HSE06 run on quartz (SiO2) (P3221), Hf–N defect pair (Hf_{Si}–N_{O}), charge +2, spin 1/2, about C1 symmetry, nucleus: O with 2 Si at 1.58 to 1.64 Å, 2.76 Å from the atom with the most spin finished: isotropic ¹⁷O hyperfine constant A_iso = -4.42 MHz, anisotropic part b of the ¹⁷O hyperfine interaction (A∥ = a_iso + 2b) = -3.92 MHz, ¹⁷O nuclear quadrupole coupling e²Qq/h = -5.42 MHz, EFG asymmetry parameter η = 0.08, spin density integrated over the atom's Voronoi cell = 0.020 electrons, s contribution to the site's PAW-sphere spin magnetisation = 0.001 electrons
r²SCAN ΔSCF run on amorphous Ga-Zn oxide (Ga:Zn = 1:2), Zn atom (with a share of the trapped electrons; neighbours O at 1.96, 2.06 and 2.15 Å; nearest metal Ga at 2.43 Å; 6.21 Å from the defect) at interstitial H (charge -1; as a hydroxyl; nearest metals Ga at 2.3 Å, Zn at 2.4 Å, Zn at 2.6 Å, Zn at 2.7 Å and Zn at 3.0 Å) (remark: not checked against measurements; a learned potential made the glass; metals trap two of the electrons, and in HSE06 such forms are almost never as stable as charge +1; includes a lasting rearrangement of the glass; without the cell's charged background, about 0.2 eV higher per unit of positive charge) finished: Zn 2p core-level binding energy shift relative to the Zn average in the defect-free film = -0.37 eV
r²SCAN with semicore states run on non-crystalline In-Ga oxide of metal composition In:Ga = 1:5, O atom (bonded to 1 In and 2 Ga at 1.88 to 2.07 Å), defect-free quenched configuration #8 (remark: such values missed their lab check; a learned potential made the glass) finished: C_Q (e²qQ/h) of ¹⁷O = 4.07 MHz
ωB97X-D3(BJ) run on product complex of the gas-phase abstraction Sc(Me-amd)3 + OH → Sc(CH3NC(CH3)NCH2)(Me-amd)2 + H2O, doublet; Me-amd: N,N'-dimethylacetamidinate finished: ΔS(298 K, 1 bar) relative to separated reactants = -152.3 J/(mol K), Sc···O separation in the additional bonding contact between the reactants = 2.29 Å, Mayer bond order of the additional Sc–O bond between the two reactants = 0.49, sum of Hirshfeld atomic charges Σq over the fragment from reactant 1 = 0.09 e, spin density summed over the first reactant's atoms = 1.00
DD-PBE0 on HSE06 geometries run on A-La2O3, N–H defect pair (N_{O}–H_{i}), +1 charge state, spin-1/2, at the O site with 6 La neighbors at an average distance of 2.73 Å, near-C1 symmetry (remark: this charge is never the stable one) finished: net unpaired spin on all hydrogen atoms combined = 0.06 electrons, net unpaired spin on all lanthanum atoms combined = 0.03 electrons, net unpaired spin on all nitrogen atoms combined = 0.79 electrons, net unpaired spin on all oxygen atoms combined = 0.13 electrons
PBEsol run on perovskite-phase SrZrO3 with 1 lanthanum and 1 sodium co-substituted for strontium in every 8 formula units, cell relaxed to zero stress, most favorable configuration found, in space group Pm (remark: not checked against measurements) finished: calculated Eg = 3.84 eV
rev-vdW-DF2 run on bare Mo(110), band of the symmetric Mo-C stretch of CH3 bonded to three Mo (one mode per cell) at the reacting site after the step AlMe2(OiPr) → AlMe(OiPr)* + Me*, 1.1 nm² cell (remark: the product may have lower forms) finished: average interatomic distance in the bonds that stretch = 2.348 Å
HISS run on m-HfO2, Y–vacancy defect pair (Y_{Hf}–v_{O}), 3-fold Hf-coordinated O site, mean distance 2.08 Å, total magnetic moment 0 μB for q = +1 and 1 μB for q = 0, metastable configuration for q = 0 finished: ΔQ in the one-dimensional configuration coordinate diagram (+1/0) = 3.44 amu^½ Å, maximum displacement of any atom between the q = +1 and q = 0 geometries = 0.28 Å
r²SCAN ΔSCF on r²SCAN+rVV10 geometries run on bare C54-TiSi2(001), surface Ti atom (bonded to 7 Si, and to 5 C of the adsorbate; 0.4 Å above the adsorbate-free surface's top heavy atom) beside reacted TiCp(NMe2)3 (split into C6H18N3Ti (on Si and Ti) and C5H5 (on Ti)), coverage 0.64 per nm² (remark: its lab check passed, but had no case like this; the thin slab distorts; the surface is metastable, as it has a lower form; its calibration, in a metal, may not carry over; other products may be lower) finished: Ti 2p3/2 binding energy (referenced to the Fermi level, calibrated to one measured line) = 454.24 eV
vdW-DF2 run on SiH2(NHtBu)2 adsorbed on bare Pd(111), coverage 0.61 per nm², reacted: split into SiC8H20N2 (on Pd) and 2 × H (on Pd), 2 Si-H bonds opened (remark: the same calculation in r2SCAN+rVV10 missed its lab check) finished: reactive adsorption energy E_ads vs. gas-phase adsorbate (more negative = stronger binding) = -2.31 eV
PBE0-D3(BJ)//ωB97X-D3(BJ) run on the gas-phase dissociative electron attachment e⁻ + BMe2(CH2Ph) → BMe(CH2Ph)⁻ + CH3 (remark: not checked against measurements) finished: thermodynamic threshold (T = 0 K) = 4.18 eV
HSE06 on r²SCAN geometries run on amorphous InGaZnO4 (cooled at 3 K/ps), O atom (bonded to 2 In and 2 Zn; 3.81 Å from the defect) at interstitial H (charge +1; as a hydroxyl; nearest metals Ga at 2.3 Å, Ga at 2.6 Å, In at 2.8 Å, Zn at 2.9 Å and In at 3.0 Å) (remark: such values missed their lab check; a learned potential made the glass; includes a lasting rearrangement of the glass) finished: C_Q (e²qQ/h) of ¹⁷O = -2.49 MHz
r²SCAN with half a core hole run on amorphous In-Ga-Zn oxide (In:Ga:Zn = 2:1:1), O atom (neighbours Zn at 1.91 Å (which has 4 O), In at 2.09 Å (5 O), In at 2.16 Å (6 O), Ga at 2.31 Å (4 O); 2.34 Å from the defect) at an O vacancy (charge 0; the missing O was bonded to 1 In, 1 Ga and 2 Zn; nearest metals In at 1.5 Å, Ga at 1.8 Å, Zn at 1.8 Å, Zn at 2.8 Å and Ga at 3.7 Å), 1 eV broadening, energy scale calibrated to ZnO's measured peak (remark: such values missed their lab check; a learned potential made the glass) finished: E_onset (O K-edge, σ = 0.25 Mb) = 531.34 eV, centre of gravity of the oxygen K-edge X-ray absorption spectrum over 528–548 eV = 538.53 eV, O K-edge XAS peak position (1st of 4 peaks) = 533.6 eV, E_peak (O K-edge XAS, 2nd of 4 peaks) = 535.4 eV, photon energy at the 3rd of 4 O K-edge absorption maxima = 539.7 eV, oxygen K-edge absorption peak energy (4th of 4 peaks) = 547.2 eV
rev-vdW-DF2 run on Re interstitial within a freestanding 2H-MoS2 monolayer (remark: the same atoms are lower as another defect; not checked against measurements) finished: binding energy of the free neutral atom to the sheet (positive if bound) = 2.83 eV
r²SCAN run on amorphous In-Zn oxide (In:Zn = 5:1), In atom (bonded to 5 O; 3.64 Å from the defect) at an O vacancy holding one H (charge -1; as H on metal; the missing O was bonded to 3 In; nearest metals In at 1.8 Å, In at 2.1 Å, In at 2.4 Å, In at 3.4 Å and In at 3.6 Å) (remark: not checked against measurements; a learned potential made the glass; it may ionize in a larger cell; metals trap two of the electrons, and in HSE06 such forms are almost never as stable as charge +1; without the cell's charged background, about 0.2 eV higher per unit of positive charge; with the core hole its sign may differ) finished: In 1s BE shift (initial state only) vs. mean In BE of the defect-free film = 0.32 eV, In 1s binding energy shift in the initial-state approximation, relative to the same atom without the defect = 0.10 eV
r²SCAN run on AlSc (Pm-3m), Zr diffusion via vacancies, replacing scandium, with a scandium-site vacancy as its partner finished: Q_Bader(Zr), lowest-energy state = 0.76 e, local magnetic moment on Zr in the most stable configuration = 0 Bohr magnetons, relaxation volume Ω_rel of the lowest-energy state = -11.4 Å3, shortest Zr-Al distance in the lowest-energy state = 2.95 Å, shortest Zr-Sc distance in the lowest-energy state = 3.31 Å